Simulation summary

Task: estimate the r²SCAN+rVV10 with HSE06 band edges result for a P6_3mc ZnO(11-20)/R-3m CaCN2(01-12) stack.
Answer: valence band offset of ZnO with respect to CaCN2 -0.900 eV and conduction band offset of ZnO with respect to CaCN2 -3.23 eV

Q: What does r²SCAN+rVV10 with HSE06 band edges give for a Fm-3m KCl(100)/P2_1/c Ba2TiO4(001) stack, coincidence cell 2?
A: The valence band offset of KCl with respect to Ba2TiO4 is -0.556 eV and the conduction band offset of KCl with respect to Ba2TiO4 is 0.273 eV.

Task: estimate the r²SCAN+rVV10 with HSE06 band edges result for a P2_1 HfZrO4(001) [ferroelectric hafnia (100)]/I4_1/a CaWO4(001) stack.
Answer: valence band offset of HfZrO4 with respect to CaWO4 0.303 eV and conduction band offset of HfZrO4 with respect to CaWO4 0.442 eV

Q: What does r²SCAN+rVV10 with HSE06 band edges give for a Pnma Sb2S3(100)/R-3m La2GeI2(0001) stack?
A: The valence band offset of Sb2S3 with respect to La2GeI2 is -0.653 eV and the conduction band offset of Sb2S3 with respect to La2GeI2 is 0.496 eV.

Q: What does r²SCAN+rVV10 with HSE06 band edges give for a Fm-3m KF(100)/Pbam Bi2Al4O9(010) stack?
A: The valence band offset of KF with respect to Bi2Al4O9 is -1.72 eV and the conduction band offset of KF with respect to Bi2Al4O9 is 2.82 eV.

Q: What does r²SCAN+rVV10 with HSE06 band edges give for a Pm-3m KMgF3(100)/R3m BaTiO3(11-20) stack, coincidence cell 2?
A: The valence band offset of KMgF3 with respect to BaTiO3 is -2.53 eV and the conduction band offset of KMgF3 with respect to BaTiO3 is 3.60 eV.

Q: What does r²SCAN+rVV10 with HSE06 band edges give for a P6_3mc BeO(10-10)/F-43m SiC(100) stack, coincidence cell 2?
A: The valence band offset of BeO with respect to SiC is -3.82 eV and the conduction band offset of BeO with respect to SiC is 3.55 eV.

Task: estimate the r²SCAN+rVV10 with HSE06 band edges result for a Fm-3m RbI(100)/Fd-3m MgIn2S4(100) stack.
Answer: valence band offset of RbI with respect to MgIn2S4 0.748 eV and conduction band offset of RbI with respect to MgIn2S4 2.63 eV